Simulation summary

Within r2SCAN, neutral C on the N site (C<sub>N</sub>) (site 1 of 5) in Ti<sub>5</sub>NbCN<sub>5</sub> (P3m1) (supercell size: 48 atoms) (remark: doubtful: the k-mesh, or the interpolation on it, may be too coarse) is found to have a density of states N(E) averaged over approximately E<sub>F</sub> ± 0.4 eV of 0.357 states/eV per atom.
Within SCAN+rVV10, Si at the C position (Si<sub>C</sub>) in Ni<sub>3</sub>C (R-3c) (site fraction 1/8) is found to have a density of states N(E) averaged over approximately E<sub>F</sub> ± 0.4 eV of 0.574 states/eV per atom.
Within mBEEF, Ta substituting for Nb in Hf3NbN4 (R-3m) (1 in 4) is found to have a density of states N(E) averaged over approximately E<sub>F</sub> ± 0.4 eV of 0.315 states/eV per atom.
Within rev-vdW-DF2, Pt at the In position (Pt<sub>In</sub>) in B2 PdIn (site fraction 1/16) is found to have a density of states N(E) averaged over approximately E<sub>F</sub> ± 0.4 eV of 0.366 states/eV per atom.